O3-NaS2V in R-3m was studied in r2SCAN, where its mean Bader basin volume V_Bader of Na equals 8.8 Å³, its mean Bader basin volume V_Bader of V equals 9.9 Å³ and its mean Bader basin volume V_Bader of S equals 26.8 Å³.